r²SCAN gives a free-standing (100) slab, 3.14 nm thick, of AlIr (space group Pm-3m) (21-atomic-layer slab, Al termination on both surfaces, 300 K, current ∥ [011]) (remark: not checked against measurements; magnetic here, unlike the bulk, perhaps spuriously) a ballistic conductance per width G/W at -0.2 eV relative to the Fermi level of 10.9 G₀/nm, a ballistic conductance per width G/W at -0.1 eV relative to the Fermi level of 11.6 G₀/nm, a ballistic conductance per width G/W at +0.1 eV relative to the Fermi level of 14.5 G₀/nm and a ballistic conductance per width G/W at +0.2 eV relative to the Fermi level of 17.2 G₀/nm.

RPBE on rescaled r2SCAN geometries gives a free-standing (111) slab, 1.69 nm thick, of AlPt (space group P2<sub>1</sub>3) ([10-1] transport at 300 K, 24 atomic planes, top and bottom surfaces differ, upper one terminated by Pt and cut 0.87 Å above the nearest underlying Al plane) (remark: not checked against measurements) a ballistic conductance per unit width of 4.41 G₀/nm, a ballistic conductance per unit cross-sectional area of 0.199 ×10¹⁵ S/m², a bulk-normalized ballistic conductance per area of 0.882 and a σ/σ<sub>bulk</sub> in the constant relaxation time approximation with τ = τ<sub>bulk</sub> of 0.468.

RPBE on rescaled r2SCAN geometries gives a free-standing (10-10) slab, 0.7 nm thick, of Ru (ruthenium metal) (space group P6<sub>3</sub>/mmc) (6 atomic layers thick, both surfaces Ru-terminated and cut 0.78 Å above the subsurface layer, ordered F overlayer of 8.7 atoms nm⁻² on top, T = 300 K, current in the [0001] direction) (remark: not checked against measurements; functionals differ widely on its moments) a ballistic conductance per width G/W at -0.2 eV relative to the Fermi level of 8.67 G₀/nm, a ballistic conductance per width G/W at -0.1 eV relative to the Fermi level of 8.83 G₀/nm, a ballistic conductance per width G/W at +0.1 eV relative to the Fermi level of 7.86 G₀/nm and a ballistic conductance per width G/W at +0.2 eV relative to the Fermi level of 7.41 G₀/nm.

r²SCAN gives a free-standing (110) slab, 1.05 nm thick, of RhAl (rhodium aluminide) (space group Pm-3m) (5 layers of atoms, upper face decorated with ordered hydrogen adatoms (8 nm⁻²), J ∥ [1-10], T = 300 K) (remark: not checked against measurements) a ballistic conductance per width G/W at -0.2 eV relative to the Fermi level of 6.14 G₀/nm, a ballistic conductance per width G/W at -0.1 eV relative to the Fermi level of 6.01 G₀/nm, a ballistic conductance per width G/W at +0.1 eV relative to the Fermi level of 4.88 G₀/nm and a ballistic conductance per width G/W at +0.2 eV relative to the Fermi level of 5.11 G₀/nm.

PBEsol on rescaled r2SCAN geometries gives a free-standing (0001) slab, 1.88 nm thick, of TaN (tantalum mononitride) (space group P-6m2) (13-atomic-layer slab, Ta termination on both surfaces, 300 K, current ∥ [11-20]) (remark: not checked against measurements; functionals differ widely on its moments) a ballistic conductance per width G/W at -0.2 eV relative to the Fermi level of 10.8 G₀/nm, a ballistic conductance per width G/W at -0.1 eV relative to the Fermi level of 10.3 G₀/nm, a ballistic conductance per width G/W at +0.1 eV relative to the Fermi level of 7.49 G₀/nm and a ballistic conductance per width G/W at +0.2 eV relative to the Fermi level of 6.25 G₀/nm.

r2SCAN on rescaled PBEsol geometries predicts that a free-standing 1.27 nm thick (100) film of CoAl (space group Pm-3m) (9 atomic layers, both faces Al-terminated, 300 K, current along [010]) (remark: not checked against measurements) has a ballistic conductance per width G/W at -0.2 eV relative to the Fermi level of 10.4 G₀/nm, a ballistic conductance per width G/W at -0.1 eV relative to the Fermi level of 10.3 G₀/nm, a ballistic conductance per width G/W at +0.1 eV relative to the Fermi level of 9.70 G₀/nm and a ballistic conductance per width G/W at +0.2 eV relative to the Fermi level of 10.7 G₀/nm.

r²SCAN gives a free-standing (111) slab, 2.18 nm thick, of NiSi<sub>2</sub> (nickel disilicide) (space group Fm-3m) (21 atomic planes, Si termination top and bottom, bulk-truncated d<sub>12</sub>(Si–Ni) = 0.78 Å, 300 K, I ∥ [10-1]) (remark: not checked against measurements) a ballistic conductance per unit width of 13.4 G₀/nm, a ballistic conductance per unit cross-sectional area of 0.478 ×10¹⁵ S/m², a bulk-normalized ballistic conductance per area of 0.867 and a σ/σ<sub>bulk</sub> in the constant relaxation time approximation with τ = τ<sub>bulk</sub> of 0.710.

r²SCAN predicts that a free-standing 0.77 nm thick (100) film of Ir (space group Fm-3m) (4 atomic layers, 300 K, current along [001]) (remark: not checked against measurements) has a ballistic conductance per width G/W at -0.2 eV relative to the Fermi level of 20.1 G₀/nm, a ballistic conductance per width G/W at -0.1 eV relative to the Fermi level of 22.1 G₀/nm, a ballistic conductance per width G/W at +0.1 eV relative to the Fermi level of 21.3 G₀/nm and a ballistic conductance per width G/W at +0.2 eV relative to the Fermi level of 18.8 G₀/nm.